Relaxed structures from a DFT study of the ligand transfer F* + Al(C2H5)3 → C2H5* + AlF(C2H5)2, which hands C2H5 to a top Zn atom (originally bonded to 4 F and 1 O) on fluorinated wurtzite ZnO(10-10), with 11.9 F per nm²

They can include metastable forms and reference structures, such as a clean host or a free molecule. Learned potentials proposed many of the starting structures, and made any amorphous part.

A slab (AlC6F32H15O48Zn64), relaxed in r2SCAN+rVV10 with the first 72 atoms held:
166
Lattice="12.232 0 0 -5.4269 10.9622 0 0 0 30" pbc="T T F"
F 7.604 2.604 6
F 3.189 5.344 6
F -1.225 8.085 6
F 6.592 10.825 6
F 5.708 0.108 6.566
F 1.293 2.848 6.566
F 9.11 5.589 6.566
F 4.696 8.329 6.566
Zn 0.763 1.065 7.164
Zn 8.58 3.806 7.164
Zn 4.166 6.546 7.164
Zn -0.249 9.287 7.164
Zn 6.806 1.475 7.353
Zn 2.391 4.216 7.353
Zn -2.023 6.957 7.353
Zn 5.794 9.697 7.353
O 2.419 0.333 7.753
O 10.237 3.073 7.753
O 5.822 5.814 7.753
O 1.407 8.554 7.753
F 8.484 0.379 7.923
F 4.069 3.119 7.923
F -0.345 5.86 7.923
F 7.472 8.6 7.923
O 11.643 0.29 8.563
Zn 10.093 1.431 8.645
O 7.228 3.031 8.563
Zn 5.678 4.171 8.645
O 2.813 5.771 8.563
Zn 1.264 6.912 8.645
O -1.601 8.512 8.563
Zn -3.151 9.652 8.645
Zn 3.641 1.34 8.679
Zn -0.774 4.081 8.679
Zn 7.043 6.822 8.679
Zn 2.629 9.562 8.679
F 5.519 0.695 8.988
F 1.105 3.436 8.988
F 8.922 6.176 8.988
F 4.507 8.917 8.988
Zn 12.2 0.006 10.413
Zn 7.785 2.747 10.413
Zn 3.371 5.487 10.413
Zn -1.044 8.228 10.413
O 9.46 1.704 10.505
O 5.045 4.444 10.505
O 0.63 7.185 10.505
O -3.784 9.925 10.505
O 3.331 1.725 10.573
O -1.083 4.466 10.573
O 6.734 7.206 10.573
O 2.319 9.947 10.573
Zn 6.114 0.017 10.766
Zn 1.699 2.757 10.766
Zn -2.716 5.498 10.766
Zn 5.102 8.238 10.766
Zn 9.171 0.023 11.44
Zn 10.832 2.724 11.447
Zn 4.756 2.763 11.44
Zn 0.342 5.504 11.44
Zn 6.417 5.465 11.447
Zn -4.073 8.244 11.44
Zn 2.002 8.205 11.447
Zn -2.412 10.946 11.447
O 0.27 1.677 11.48
O 6.446 1.766 11.519
O 8.087 4.417 11.48
O 2.031 4.507 11.519
O -2.384 7.247 11.519
O 3.673 7.158 11.48
O -0.742 9.898 11.48
O 5.433 9.988 11.519
O 2.476 0.277 13.332
O 8.646 0.364 13.31
O 10.29 3.001 13.315
O 4.235 3.115 13.332
Zn 8.627 4.046 13.33
O 5.878 5.78 13.336
O -0.164 5.853 13.349
O 1.46 8.498 13.343
O 7.669 8.614 13.309
Zn 0.812 1.339 13.354
Zn 6.985 1.409 13.375
Zn 2.575 4.177 13.375
Zn 4.198 6.826 13.351
Zn -1.817 6.921 13.371
Zn -0.204 9.562 13.351
Zn 5.997 9.646 13.368
Zn -0.517 4.091 14.049
Zn 7.341 6.844 14.002
Zn 3.894 1.365 14.073
Zn 2.892 9.58 14.066
O 5.554 0.353 14.224
O 1.151 3.1 14.199
O 8.98 5.812 14.16
O 4.558 8.581 14.194
O 11.704 0.335 14.349
O 7.252 3.088 14.317
O 2.853 5.835 14.348
Zn 10.009 1.336 14.387
Zn 5.578 4.117 14.407
O -1.554 8.576 14.351
Zn -3.244 9.595 14.437
Zn 1.163 6.853 14.473
F 6.775 7.516 15.786
F 3.102 1.7 15.874
F -1.305 4.272 15.861
F 2.236 10.101 15.872
Zn 9.291 5.421 16.031
Zn 1.415 2.845 16.118
Zn 4.924 8.245 16.081
Zn 0.44 10.96 16.124
Zn 0.105 0.115 16.23
O 9.367 1.609 16.203
Zn 7.878 2.828 16.167
Zn 3.5 5.598 16.209
Zn -0.917 8.353 16.225
O 5.055 4.429 16.267
O 0.637 7.208 16.329
O -3.803 9.885 16.312
F -2.528 7.203 16.744
F 6.306 1.767 16.897
F 1.982 4.514 16.924
F 5.275 10.027 16.87
O 0.16 1.819 16.996
O 3.703 7.266 17.032
O 8.08 4.471 17.051
O -0.857 10.033 17.055
Zn 8.067 8.296 17.385
Zn 2.995 0.04 17.458
Zn 9.061 0.173 17.523
Zn 10.709 2.523 17.46
Zn 4.742 3.004 17.562
Zn 6.452 5.269 17.62
Zn 2.102 8.091 17.616
Zn 0.198 5.881 17.742
H -1.848 4.376 18.166
F 6.86 7.041 18.216
F 3.69 1.701 18.326
F 2.557 9.84 18.352
H -0.245 3.666 18.726
C -0.891 4.562 18.702
F 9.759 1.469 18.789
F 1.677 0.01 18.911
F 5.549 4.141 18.889
F 1.226 7.042 18.938
F -3.189 8.512 19.068
H 5.902 8.879 19.399
H 5.853 10.633 19.638
C -1.252 4.961 20.136
H -1.904 5.836 20.139
H -0.632 8.461 20.155
C 5.865 9.67 20.156
Al -3.45 9.829 20.25
H -1.17 10.929 20.401
H -1.763 4.153 20.664
H -0.354 5.222 20.696
H 4.899 9.569 20.66
C -1.682 10.179 21.019
C -0.8 8.925 21.131
C 7.053 9.574 21.128
H 0.186 9.146 21.548
H 7.029 8.608 21.646
H -1.255 8.163 21.771
H 6.933 10.323 21.921
H -1.786 10.65 22.003

A slab (AlC6F32H15O48Zn64), relaxed in r2SCAN+rVV10 with the first 72 atoms held:
166
Lattice="12.232 0 0 -5.4269 10.9622 0 0 0 30" pbc="T T F"
F 7.604 2.604 6
F 3.189 5.344 6
F -1.225 8.085 6
F 6.592 10.825 6
F 5.708 0.108 6.566
F 1.293 2.848 6.566
F 9.11 5.589 6.566
F 4.696 8.329 6.566
Zn 0.763 1.065 7.164
Zn 8.58 3.806 7.164
Zn 4.166 6.546 7.164
Zn -0.249 9.287 7.164
Zn 6.806 1.475 7.353
Zn 2.391 4.216 7.353
Zn -2.023 6.957 7.353
Zn 5.794 9.697 7.353
O 2.419 0.333 7.753
O 10.237 3.073 7.753
O 5.822 5.814 7.753
O 1.407 8.554 7.753
F 8.484 0.379 7.923
F 4.069 3.119 7.923
F -0.345 5.86 7.923
F 7.472 8.6 7.923
O 11.643 0.29 8.563
Zn 10.093 1.431 8.645
O 7.228 3.031 8.563
Zn 5.678 4.171 8.645
O 2.813 5.771 8.563
Zn 1.264 6.912 8.645
O -1.601 8.512 8.563
Zn -3.151 9.652 8.645
Zn 3.641 1.34 8.679
Zn -0.774 4.081 8.679
Zn 7.043 6.822 8.679
Zn 2.629 9.562 8.679
F 5.519 0.695 8.988
F 1.105 3.436 8.988
F 8.922 6.176 8.988
F 4.507 8.917 8.988
Zn 12.2 0.006 10.413
Zn 7.785 2.747 10.413
Zn 3.371 5.487 10.413
Zn -1.044 8.228 10.413
O 9.46 1.704 10.505
O 5.045 4.444 10.505
O 0.63 7.185 10.505
O -3.784 9.925 10.505
O 3.331 1.725 10.573
O -1.083 4.466 10.573
O 6.734 7.206 10.573
O 2.319 9.947 10.573
Zn 6.114 0.017 10.766
Zn 1.699 2.757 10.766
Zn -2.716 5.498 10.766
Zn 5.102 8.238 10.766
Zn 9.171 0.023 11.44
Zn 10.832 2.724 11.447
Zn 4.756 2.763 11.44
Zn 0.342 5.504 11.44
Zn 6.417 5.465 11.447
Zn -4.073 8.244 11.44
Zn 2.002 8.205 11.447
Zn -2.412 10.946 11.447
O 0.27 1.677 11.48
O 6.446 1.766 11.519
O 8.087 4.417 11.48
O 2.031 4.507 11.519
O -2.384 7.247 11.519
O 3.673 7.158 11.48
O -0.742 9.898 11.48
O 5.433 9.988 11.519
O 2.488 0.299 13.343
O 8.661 0.375 13.314
O 10.276 3.002 13.324
O 4.246 3.151 13.301
Zn 8.62 4.069 13.34
O -0.183 5.838 13.344
O 5.903 5.79 13.34
Zn 4.195 6.779 13.332
O 1.455 8.48 13.344
O 7.684 8.633 13.317
Zn -0.211 9.543 13.347
Zn 0.804 1.332 13.359
Zn 6.995 1.413 13.369
Zn 2.562 4.164 13.377
Zn -1.841 6.902 13.375
Zn 6.004 9.66 13.379
Zn 3.904 1.4 14.039
Zn 2.927 9.552 13.993
Zn -0.53 4.086 14.07
Zn 7.321 6.89 14.057
O 4.567 8.536 14.131
O 5.541 0.357 14.179
O 1.137 3.096 14.206
O 8.952 5.824 14.205
O 7.238 3.096 14.311
O 11.707 0.347 14.369
Zn 10.013 1.339 14.408
Zn 5.561 4.14 14.413
O 2.851 5.815 14.355
O -1.549 8.551 14.351
Zn 1.158 6.825 14.465
Zn -3.223 9.604 14.461
F 3.349 2.104 15.824
F 6.759 7.569 15.848
F 2.263 10.184 15.755
F -1.373 4.268 15.872
Zn 4.875 8.164 16.029
Zn 1.478 2.786 16.109
Zn 9.207 5.476 16.094
Zn 0.403 10.934 16.054
Zn 7.801 2.883 16.165
Zn 3.477 5.58 16.23
Zn -0.943 8.237 16.217
Zn 0.116 0.032 16.286
O 9.33 1.685 16.261
O 5.061 4.455 16.275
O 0.604 7.073 16.327
O -3.705 9.924 16.317
F 5.06 10.064 16.495
F -2.579 7.216 16.844
F 6.277 1.739 16.853
O 0.194 1.79 16.979
F 1.981 4.473 16.973
O 3.621 7.277 17.025
O 8.064 4.461 17.134
O -0.666 9.876 17.078
Zn 8.917 0.077 17.281
Zn 10.748 2.549 17.305
Zn 4.626 2.882 17.45
Zn 1.984 8.048 17.614
Zn 8.008 8.432 17.622
Zn 6.396 5.223 17.684
Zn -2.313 10.61 17.696
Zn 0.205 5.738 17.75
F 3.634 1.447 18.235
H -1.87 4.262 18.205
F 2.353 9.872 18.228
F 6.935 6.976 18.306
F 6.771 10.037 18.383
F 10.175 0.822 18.723
H -0.261 3.498 18.728
C -0.889 4.408 18.718
F 5.438 3.978 18.827
F 1.168 6.958 18.946
F -2.942 9.197 18.858
H 1.298 1.73 19.33
H 4.289 8.607 19.392
Al 5.783 10.645 19.728
H 2.039 0.399 20.206
C -1.21 4.788 20.168
H -1.808 5.699 20.206
C 1.39 1.272 20.319
C 4.668 9.14 20.276
H -1.758 4 20.69
H -0.287 4.977 20.717
H 5.343 8.413 20.75
H 2.799 10.159 20.782
C 0.023 0.863 20.886
H 1.925 1.982 20.956
H -0.571 1.762 21.101
C 3.509 9.461 21.231
H 2.943 8.569 21.512
H 0.162 0.386 21.863
H 3.87 9.918 22.156

A slab (C2F31H5O48Zn64), relaxed in r2SCAN+rVV10 with the first 72 atoms held:
150
Lattice="12.232 0 0 -5.4269 10.9622 0 0 0 30" pbc="T T F"
F 7.604 2.604 6
F 3.189 5.344 6
F -1.225 8.085 6
F 6.592 10.825 6
F 5.708 0.108 6.566
F 1.293 2.848 6.566
F 9.11 5.589 6.566
F 4.696 8.329 6.566
Zn 0.763 1.065 7.164
Zn 8.58 3.806 7.164
Zn 4.166 6.546 7.164
Zn -0.249 9.287 7.164
Zn 6.806 1.475 7.353
Zn 2.391 4.216 7.353
Zn -2.023 6.957 7.353
Zn 5.794 9.697 7.353
O 2.419 0.333 7.753
O 10.237 3.073 7.753
O 5.822 5.814 7.753
O 1.407 8.554 7.753
F 8.484 0.379 7.923
F 4.069 3.119 7.923
F -0.345 5.86 7.923
F 7.472 8.6 7.923
O 11.643 0.29 8.563
Zn 10.093 1.431 8.645
O 7.228 3.031 8.563
Zn 5.678 4.171 8.645
O 2.813 5.771 8.563
Zn 1.264 6.912 8.645
O -1.601 8.512 8.563
Zn -3.151 9.652 8.645
Zn 3.641 1.34 8.679
Zn -0.774 4.081 8.679
Zn 7.043 6.822 8.679
Zn 2.629 9.562 8.679
F 5.519 0.695 8.988
F 1.105 3.436 8.988
F 8.922 6.176 8.988
F 4.507 8.917 8.988
Zn 12.2 0.006 10.413
Zn 7.785 2.747 10.413
Zn 3.371 5.487 10.413
Zn -1.044 8.228 10.413
O 9.46 1.704 10.505
O 5.045 4.444 10.505
O 0.63 7.185 10.505
O -3.784 9.925 10.505
O 3.331 1.725 10.573
O -1.083 4.466 10.573
O 6.734 7.206 10.573
O 2.319 9.947 10.573
Zn 6.114 0.017 10.766
Zn 1.699 2.757 10.766
Zn -2.716 5.498 10.766
Zn 5.102 8.238 10.766
Zn 9.171 0.023 11.44
Zn 10.832 2.724 11.447
Zn 4.756 2.763 11.44
Zn 0.342 5.504 11.44
Zn 6.417 5.465 11.447
Zn -4.073 8.244 11.44
Zn 2.002 8.205 11.447
Zn -2.412 10.946 11.447
O 0.27 1.677 11.48
O 6.446 1.766 11.519
O 8.087 4.417 11.48
O 2.031 4.507 11.519
O -2.384 7.247 11.519
O 3.673 7.158 11.48
O -0.742 9.898 11.48
O 5.433 9.988 11.519
O 2.488 0.3 13.345
O 8.641 0.367 13.305
O 10.28 3.012 13.312
O 4.25 3.136 13.306
Zn 8.617 4.063 13.343
O -0.172 5.842 13.343
O 5.891 5.788 13.339
Zn 4.201 6.814 13.348
O 1.459 8.489 13.346
O 7.671 8.619 13.31
Zn -0.208 9.549 13.348
Zn 0.809 1.343 13.351
Zn 6.981 1.413 13.376
Zn 2.573 4.163 13.377
Zn -1.831 6.897 13.371
Zn 5.996 9.645 13.367
Zn 7.332 6.863 14.038
Zn 2.896 9.576 14.048
Zn 3.914 1.389 14.062
Zn -0.527 4.089 14.071
O 5.55 0.341 14.215
O 1.142 3.096 14.211
O 8.966 5.819 14.205
O 4.558 8.574 14.188
O 11.683 0.346 14.332
O 7.251 3.086 14.327
O 2.858 5.822 14.344
O -1.554 8.553 14.347
Zn 9.989 1.353 14.383
Zn 5.574 4.125 14.417
Zn -3.228 9.596 14.428
Zn 1.168 6.828 14.459
F 3.319 2.076 15.836
F 6.766 7.544 15.825
F -1.328 4.293 15.866
F 2.277 10.146 15.851
Zn 1.449 2.819 16.127
Zn 9.252 5.43 16.088
Zn 4.898 8.23 16.076
Zn 0.432 10.924 16.106
Zn 0.118 0.103 16.181
O 9.373 1.613 16.215
Zn 7.86 2.815 16.182
Zn 3.499 5.582 16.211
Zn -0.914 8.268 16.202
O 5.047 4.421 16.269
O 0.634 7.126 16.319
O -3.788 9.897 16.276
F -2.553 7.208 16.849
F 6.26 1.743 16.871
F 5.305 9.998 16.88
O 0.217 1.777 17.022
F 1.972 4.509 16.952
O 3.675 7.259 17.031
O 8.06 4.442 17.095
O -0.771 9.924 17.068
Zn 9.046 0.12 17.475
Zn 10.74 2.446 17.479
Zn 4.59 2.857 17.459
Zn 8.028 8.323 17.461
Zn 2.054 8.046 17.62
Zn 6.393 5.175 17.661
Zn 0.207 5.792 17.736
Zn -2.421 10.655 17.665
H -1.836 4.289 18.171
F 3.511 1.478 18.266
F 6.938 6.955 18.259
F 2.533 9.798 18.324
H -0.228 3.579 18.728
C -0.879 4.472 18.708
F 9.864 1.297 18.783
F 5.42 3.96 18.82
F -3.369 9.417 18.822
F 1.161 7.015 18.942
C -1.235 4.858 20.146
H -1.874 5.741 20.162
H -1.759 4.053 20.666
H -0.332 5.097 20.709
